Simulation summary

At the r2SCAN level, an isolated [110] wire in vacuum, 1.84 nm in diameter, of AlIr [Pm-3m] (84 atoms per unit cell, composition Al42Ir42, T = 300 K, transport along the wire axis, projected onto atomic spheres) (remark: the k-mesh may miscount a channel) shows a fraction of the ballistic conductance carried by undercoordinated atoms of 73.0 %. At the r2SCAN level, a freestanding (110) thin film (t = 0.69 nm) of AlPt [P213] (thickness 12 atomic layers, aluminum outermost on each face, cut 0.65 Å above the subsurface Al/Pt layer, 300 K, current flow in the [001] direction, resolved by atomic-sphere projection) shows a ballistic conductance projected onto layer 7 from the top (Al), normalised to the total of 1.8 %, a fraction of the ballistic conductance carried by layer 8 from the top (Al/Pt) of 10.6 %, a ballistic conductance projected onto layer 9 from the top (Pt), normalised to the total of 9.4 %, a ballistic conductance projected onto layer 10 from the top (Pt), normalised to the total of 10.6 %, a fraction of the ballistic conductance carried by layer 11 from the top (Al/Pt) of 13.0 % and a ballistic conductance projected onto layer 12 from the top (Al), normalised to the total of 2.7 %. According to r2SCAN, a freestanding (110) thin film (t = 3.96 nm) of Al2Cu [I4/mcm] (37 atomic layers, symmetric Al termination, as-cut d12 = 1.35 Å to the subsurface Al layer, T = 300 K, I ∥ [001], atomic-sphere projection) has a ballistic conductance projected onto layer 13 from the top (Al), normalised to the total of 2.5 %, a ballistic conductance projected onto layer 14 from the top (Al), normalised to the total of 1.2 %, a ballistic conductance projected onto layer 15 from the top (Cu), normalised to the total of 6.1 %, a ballistic conductance projected onto layer 16 from the top (Al), normalised to the total of 1.2 %, a ballistic conductance projected onto layer 17 from the top (Al), normalised to the total of 2.5 % and a ballistic conductance projected onto layer 18 from the top (Al), normalised to the total of 1.2 %. According to r2SCAN, a free-standing 0.93 nm diameter [110] nanowire of NbP [I41md] (20 atoms per repeat, as Nb10P10, 300 K, current along the wire, by projection on atomic spheres) (remark: partly reconstructed from the ideal cut; magnetic here, unlike the bulk, perhaps spuriously; functionals differ widely on its moments; another spin state competes; the k-mesh may miscount a channel) has a fraction of the ballistic conductance carried by undercoordinated atoms of 82.0 %. At the r2SCAN level, a freestanding (111) thin film (t = 3.1 nm) of Cu [Fm-3m] (slab of 15 atomic layers, ordered H adlayer (9 atoms/nm²) on the top surface, 300 K, transport along [10-1], projected onto atomic spheres) shows a proportion of the total ballistic conductance G_bal in atomic plane 12, counting from the top of 6.8 %, a proportion of the total ballistic conductance G_bal in atomic plane 13, counting from the top of 6.9 %, a proportion of the total ballistic conductance G_bal in atomic plane 14, counting from the top of 6.4 % and a proportion of the total ballistic conductance G_bal in atomic plane 15, counting from the top of 6.8 %. According to r2SCAN, a freestanding (100) thin film (t = 0.66 nm) of CoSi [P213] (12-atomic-layer slab, both sides Co/Si-terminated and cleaved 0.87 Å above the next Co/Si plane, top side covered by an ordered N overlayer (5.2 atoms nm⁻²), at 300 K, current parallel to the more conductive in-plane <100> axis, atomic-sphere projection) (remark: magnetic here, unlike the bulk, perhaps spuriously; functionals differ widely on its moments) has a ballistic conductance projected onto layer 12 from the top (Co), normalised to the total of 15.5 %. At the r2SCAN level, a freestanding (111) thin film (t = 3.06 nm) of AlNi [Pm-3m] (37-atomic-layer slab, Al termination on both surfaces, 300 K, current ∥ [10-1], atomic-sphere projection) shows a ballistic conductance projected onto layer 7 from the top (Al), normalised to the total of 0.5 %, a ballistic conductance projected onto layer 8 from the top (Ni), normalised to the total of 4.9 %, a ballistic conductance projected onto layer 9 from the top (Al), normalised to the total of 0.5 %, a ballistic conductance projected onto layer 10 from the top (Ni), normalised to the total of 4.9 %, a ballistic conductance projected onto layer 11 from the top (Al), normalised to the total of 0.5 % and a ballistic conductance projected onto layer 12 from the top (Ni), normalised to the total of 5.4 %. At the r2SCAN level, a free-standing 0.7 nm thick (10-10) film of Ru [P63/mmc] (6 atomic layers, both faces Ru-terminated and cut 0.78 Å above the next layer, with 8.7 Cl atoms/nm² adsorbed in an ordered layer on the top face, 300 K, current along [1-210], by projection on atomic spheres) (remark: magnetic here, unlike the bulk, perhaps spuriously; functionals differ widely on its moments; the adsorbed atoms are so close that they probably repel and overlap) shows a fraction of the ballistic conductance carried by the adsorbed Cl atoms of 3.0 %, a proportion of the total ballistic conductance G_bal in atomic plane 1, counting from the top of 23.1 %, a proportion of the total ballistic conductance G_bal in atomic plane 2, counting from the top of 17.8 %, a proportion of the total ballistic conductance G_bal in atomic plane 3, counting from the top of 13.4 %, a proportion of the total ballistic conductance G_bal in atomic plane 4, counting from the top of 12.0 % and a proportion of the total ballistic conductance G_bal in atomic plane 5, counting from the top of 13.8 %. At the PBEsol level, an isolated [110] wire in vacuum, 0.66 nm in diameter, of AlCo [Pm-3m] (12 atoms per unit cell, composition Al6Co6, T = 300 K, transport along the wire axis, projected onto atomic spheres) shows a fraction of the ballistic conductance carried by undercoordinated atoms of 99.0 %. According to r2SCAN, a free-standing 0.67 nm thick (110) film of Rh [Fm-3m] (5 atomic layers, with 9.8 H atoms/nm² adsorbed in an ordered layer on the top face, 300 K, current along [1-10], by projection on atomic spheres) (remark: magnetic here, unlike the bulk, perhaps spuriously; functionals differ widely on its moments) has a fraction of the ballistic conductance carried by the adsorbed H atoms of 0.2 %, a proportion of the total ballistic conductance G_bal in atomic plane 1, counting from the top of 20.9 %, a proportion of the total ballistic conductance G_bal in atomic plane 2, counting from the top of 24.6 %, a proportion of the total ballistic conductance G_bal in atomic plane 3, counting from the top of 15.0 %, a proportion of the total ballistic conductance G_bal in atomic plane 4, counting from the top of 20.1 % and a proportion of the total ballistic conductance G_bal in atomic plane 5, counting from the top of 19.2 %. According to r2SCAN, a freestanding (0001) thin film (t = 0.55 nm) of Pd2Si [P-62m] ([11-20] transport at 300 K projected on atom-centered spheres, slab of 3 atomic layers, each face cut at a mixed Pd–Si layer 1.75 Å above the next such layer) has a fraction of the ballistic conductance carried by layer 1 from the top (Pd/Si) of 34.2 % and a fraction of the ballistic conductance carried by layer 2 from the top (Pd/Si) of 31.6 %. At the r2SCAN level, a freestanding (001) thin film (t = 1.93 nm) of Al3Ti [I4/mmm] (D022 structure, 9 atomic layers, both faces Al-terminated, 300 K, current along [010], by projection on atomic spheres) shows a ballistic conductance projected onto layer 1 from the top (Al), normalised to the total of 2.8 %, a fraction of the ballistic conductance carried by layer 2 from the top (Al/Ti) of 19.7 %, a ballistic conductance projected onto layer 3 from the top (Al), normalised to the total of 1.9 %, a fraction of the ballistic conductance carried by layer 4 from the top (Al/Ti) of 24.3 % and a ballistic conductance projected onto layer 5 from the top (Al), normalised to the total of 2.6 %. At the r2SCAN level, a freestanding (100) thin film (t = 2.98 nm) of Ta [Im-3m] (18 monolayers, 300 K, transport along [001], projected onto atomic spheres) shows a proportion of the total ballistic conductance G_bal in atomic plane 1, counting from the top of 4.2 %, a proportion of the total ballistic conductance G_bal in atomic plane 2, counting from the top of 3.5 %, a proportion of the total ballistic conductance G_bal in atomic plane 3, counting from the top of 4.5 %, a proportion of the total ballistic conductance G_bal in atomic plane 4, counting from the top of 6.0 %, a proportion of the total ballistic conductance G_bal in atomic plane 5, counting from the top of 6.3 % and a proportion of the total ballistic conductance G_bal in atomic plane 6, counting from the top of 6.4 %. At the r2SCAN level, an isolated [2-1-10] wire in vacuum, 1.58 nm in diameter, of MoP [P-6m2] (44 atoms per unit cell, composition Mo22P22, T = 300 K, transport along the wire axis, projected onto atomic spheres) (remark: magnetic here, unlike the bulk, perhaps spuriously; functionals differ widely on its moments; the k-mesh may miscount a channel) shows a fraction of the ballistic conductance carried by undercoordinated atoms of 48.0 %. According to r2SCAN, an isolated [100] wire in vacuum, 0.77 nm in diameter, of NiSi [Pnma] (20 atoms per unit cell, composition Ni10Si10, T = 300 K, transport along the wire axis, projected onto atomic spheres) (remark: partly reconstructed from the ideal cut) has a fraction of the ballistic conductance carried by undercoordinated atoms of 90.0 %. At the r2SCAN level, a freestanding (110) thin film (t = 2.95 nm) of AlRu [Pm-3m] (slab of 14 atomic layers, ordered O adlayer (7.9 atoms/nm²) on the top surface, 300 K, transport along [001], projected onto atomic spheres) (remark: magnetic here, unlike the bulk, perhaps spuriously; functionals differ widely on its moments) shows a fraction of the ballistic conductance carried by layer 6 from the top (Al/Ru) of 7.5 %, a fraction of the ballistic conductance carried by layer 7 from the top (Al/Ru) of 7.2 %, a fraction of the ballistic conductance carried by layer 8 from the top (Al/Ru) of 7.2 %, a fraction of the ballistic conductance carried by layer 9 from the top (Al/Ru) of 7.3 %, a fraction of the ballistic conductance carried by layer 10 from the top (Al/Ru) of 7.3 % and a fraction of the ballistic conductance carried by layer 11 from the top (Al/Ru) of 7.4 %. At the r2SCAN level, a freestanding (110) thin film (t = 0.44 nm) of Au [Fm-3m] (3 monolayers, 300 K, transport along [1-10], projected onto atomic spheres) shows a proportion of the total ballistic conductance G_bal in atomic plane 1, counting from the top of 32.7 % and a proportion of the total ballistic conductance G_bal in atomic plane 2, counting from the top of 34.5 %. At the r2SCAN level, an isolated [100] wire in vacuum, 0.84 nm in diameter, of Ir [Fm-3m] (15-atom repeat unit, axial transport at 300 K, atomic-sphere projection) (remark: the relaxation wasn't fully converged; magnetic here, unlike the bulk, perhaps spuriously; functionals differ widely on its moments; a lower magnetic state may have been missed) shows a fraction of the ballistic conductance carried by undercoordinated atoms of 84.0 %. According to r2SCAN, a freestanding (10-10) thin film (t = 1.9 nm) of Os [P63/mmc] (N = 16 atomic layers, both surfaces ending in Os, truncated 0.79 Å above the next plane, T = 300 K, J ∥ [1-210], atomic-sphere-projected weights) (remark: magnetic here, unlike the bulk, perhaps spuriously; functionals differ widely on its moments) has a proportion of the total ballistic conductance G_bal in atomic plane 1, counting from the top of 9.3 %, a proportion of the total ballistic conductance G_bal in atomic plane 2, counting from the top of 7.1 %, a proportion of the total ballistic conductance G_bal in atomic plane 3, counting from the top of 6.7 %, a proportion of the total ballistic conductance G_bal in atomic plane 4, counting from the top of 5.6 %, a proportion of the total ballistic conductance G_bal in atomic plane 5, counting from the top of 5.2 % and a proportion of the total ballistic conductance G_bal in atomic plane 6, counting from the top of 5.9 %. At the r2SCAN level, a freestanding (110) thin film (t = 1.05 nm) of AlRh [Pm-3m] (slab of 5 atomic layers, ordered H adlayer (8 atoms/nm²) on the top surface, 300 K, transport along [001], projected onto atomic spheres) shows a fraction of the ballistic conductance carried by the adsorbed H atoms of 0.7 %, a fraction of the ballistic conductance carried by layer 1 from the top (Al/Rh) of 23.5 %, a fraction of the ballistic conductance carried by layer 2 from the top (Al/Rh) of 11.5 %, a fraction of the ballistic conductance carried by layer 3 from the top (Al/Rh) of 12.9 %, a fraction of the ballistic conductance carried by layer 4 from the top (Al/Rh) of 18.5 % and a fraction of the ballistic conductance carried by layer 5 from the top (Al/Rh) of 32.9 %. According to r2SCAN, a free-standing 4.95 nm thick (111) film of Al3Sc [Pm-3m] (21 atomic layers, 300 K, current along [10-1], by projection on atomic spheres) has a fraction of the ballistic conductance carried by layer 1 from the top (Al/Sc) of 5.4 %, a fraction of the ballistic conductance carried by layer 2 from the top (Al/Sc) of 4.9 %, a fraction of the ballistic conductance carried by layer 3 from the top (Al/Sc) of 3.8 %, a fraction of the ballistic conductance carried by layer 4 from the top (Al/Sc) of 4.0 %, a fraction of the ballistic conductance carried by layer 5 from the top (Al/Sc) of 4.5 % and a fraction of the ballistic conductance carried by layer 6 from the top (Al/Sc) of 4.6 %. At the r2SCAN level, a freestanding (0001) thin film (t = 4.12 nm) of CW [P-6m2] (29-atomic-layer slab, W termination on both surfaces, 300 K, current ∥ [11-20], atomic-sphere projection) shows a ballistic conductance projected onto layer 7 from the top (W), normalised to the total of 4.4 %, a ballistic conductance projected onto layer 8 from the top (C), normalised to the total of 0.8 %, a ballistic conductance projected onto layer 9 from the top (W), normalised to the total of 4.7 %, a ballistic conductance projected onto layer 10 from the top (C), normalised to the total of 1.0 %, a ballistic conductance projected onto layer 11 from the top (W), normalised to the total of 5.0 % and a ballistic conductance projected onto layer 12 from the top (C), normalised to the total of 1.0 %. At the r2SCAN level, a freestanding (0001) thin film (t = 0.63 nm) of Si2V [P6222] (3 monolayers, 300 K, transport along [11-20], projected onto atomic spheres) (remark: magnetic here, unlike the bulk, perhaps spuriously) shows a fraction of the ballistic conductance carried by layer 1 from the top (V/Si) of 37.5 %, a fraction of the ballistic conductance carried by layer 2 from the top (V/Si) of 28.4 % and a fraction of the ballistic conductance carried by layer 3 from the top (V/Si) of 34.0 %. At the r2SCAN level, a free-standing 1.85 nm thick (010) film of TiSi2 [Fddd] (with a the shortest axis and c the longest, 27 atomic layers, both faces Si-terminated and cut 0.72 Å above the next Ti layer, 300 K, current along [100], by projection on atomic spheres) shows a ballistic conductance projected onto layer 19 from the top (Si), normalised to the total of 0.9 %, a ballistic conductance projected onto layer 20 from the top (Ti), normalised to the total of 8.3 %, a ballistic conductance projected onto layer 21 from the top (Si), normalised to the total of 1.0 %, a ballistic conductance projected onto layer 22 from the top (Si), normalised to the total of 0.9 %, a ballistic conductance projected onto layer 23 from the top (Ti), normalised to the total of 8.1 % and a ballistic conductance projected onto layer 24 from the top (Si), normalised to the total of 0.9 %.